Computed values

1. SrPbAl2O6 in No. 225: HSE06 S-wave velocity of the polycrystalline material 2.919 km/s, θ_D^el 444.9 K
2. Hf4PdPtNi2Si4 in Pm: MACE-MPA-0 (machine-learned potential) S-wave velocity of the polycrystalline material 2.467 km/s, θ_D^el 318.4 K
3. TaNb3Sn2O12 in P1: MACE-MPA-0 (machine-learned potential) S-wave velocity of the polycrystalline material 2.641 km/s, θ_D^el 367.4 K
4. Y6Ag4AlGa in No. 12: PET-OMAD-S (machine-learned potential) S-wave velocity of the polycrystalline material 2.077 km/s, θ_D^el 244.0 K
5. Ti4MoWP4 in No. 83: r²SCAN S-wave velocity of the polycrystalline material 3.938 km/s, θ_D^el 539.1 K
6. Mn5Fe7Co2Ge2 in No. 6: MACE-MPA-0 (machine-learned potential) S-wave velocity of the polycrystalline material 2.703 km/s, θ_D^el 395.3 K
7. Mg2CdHgSeTe3 in No. 6: r²SCAN S-wave velocity of the polycrystalline material 1.630 km/s, θ_D^el 170.5 K
8. Al2InAs3 in Cmc21: PET-OMat-S (machine-learned potential) S-wave velocity of the polycrystalline material 2.784 km/s, θ_D^el 314.0 K
9. Au3Zn7Cu in No. 8: PET-OMat-S (machine-learned potential) S-wave velocity of the polycrystalline material 1.438 km/s, θ_D^el 195.4 K
10. MgSc5CuNi5 in No. 8: PET-OMat-S (machine-learned potential) S-wave velocity of the polycrystalline material 2.758 km/s, θ_D^el 366.4 K
11. Y6Cu6In2Ge in No. 12: PET-OMAD-S (machine-learned potential) S-wave velocity of the polycrystalline material 2.023 km/s, θ_D^el 249.0 K
12. CdHg2Te3 in No. 36: Stillinger-Weber (force field) S-wave velocity of the polycrystalline material 1.482 km/s, θ_D^el 153.1 K
13. Sr2Ca2MgIn3 in No. 160: r²SCAN S-wave velocity of the polycrystalline material 2.198 km/s, θ_D^el 230.2 K
14. ZnGa2S2Se2 in P1: PBEsol S-wave velocity of the polycrystalline material 2.460 km/s, θ_D^el 289.5 K
15. Sr3Zn3CdIn2Ga6 in No. 5: PET-MAD-S 1.6 (machine-learned potential) S-wave velocity of the polycrystalline material 2.336 km/s, θ_D^el 275.2 K
16. ordered Na0.25Li0.75N3 in No. 12: PET-MAD-S 1.6 (machine-learned potential) S-wave velocity of the polycrystalline material 3.007 km/s, θ_D^el 441.3 K
17. OsRuRh8 in No. 10: HSE06 S-wave velocity of the polycrystalline material 3.734 km/s, θ_D^el 518.2 K
18. Cd8Hg2TeS3Se6 in No. 6: Stillinger-Weber (force field) S-wave velocity of the polycrystalline material 2.193 km/s, θ_D^el 240.9 K
19. MnCo2Bi3S6 in No. 12: PET-OMat-S (machine-learned potential) S-wave velocity of the polycrystalline material 1.885 km/s, θ_D^el 230.9 K
20. Mg2Co4As3P in No. 38: r²SCAN (remark: doubtful) S-wave velocity of the polycrystalline material 2.586 km/s, θ_D^el 355.6 K
21. ordered KI0.25Cl0.75 in No. 221: PET-OMAD-S (machine-learned potential) S-wave velocity of the polycrystalline material 1.893 km/s, θ_D^el 193.3 K
22. Hf4TaNb3N4 in No. 107: MACE-MPA-0 (machine-learned potential) S-wave velocity of the polycrystalline material 2.822 km/s, θ_D^el 391.3 K
23. Ta4Pt4SiGe3 in Cm: MACE-MPA-0 (machine-learned potential) S-wave velocity of the polycrystalline material 1.856 km/s, θ_D^el 244.1 K
24. ZrTiV3Ir in R3m: r²SCAN S-wave velocity of the polycrystalline material 3.022 km/s, θ_D^el 402.4 K
25. La2Cu2Al5Ga in No. 38: MACE-MPA-0 (machine-learned potential) S-wave velocity of the polycrystalline material 3.152 km/s, θ_D^el 385.1 K
26. YMn3Al2Ga2O12 in C2/m: r²SCAN (remark: not the ground state) S-wave velocity of the polycrystalline material 4.779 km/s, θ_D^el 745.2 K
27. Mg6TeSe5 in No. 12: HSE12 S-wave velocity of the polycrystalline material 3.142 km/s, θ_D^el 373.5 K
28. ZnHgSSe in No. 9: MACE-MPA-0 (machine-learned potential) S-wave velocity of the polycrystalline material 1.763 km/s, θ_D^el 201.1 K
29. Zr3Nb2TaGe4 in No. 10: SevenNet-l3i5 (machine-learned potential) S-wave velocity of the polycrystalline material 2.623 km/s, θ_D^el 332.1 K
30. RuCo2GeSi2 in No. 99: PBEsol S-wave velocity of the polycrystalline material 2.461 km/s, θ_D^el 366.1 K
31. LaInZnTe3 in No. 11: PBEsol S-wave velocity of the polycrystalline material 1.609 km/s, θ_D^el 164.9 K
32. ordered HgSe0.5S0.5 in No. 8: MACE-MPA-0 (machine-learned potential) S-wave velocity of the polycrystalline material 1.320 km/s, θ_D^el 144.0 K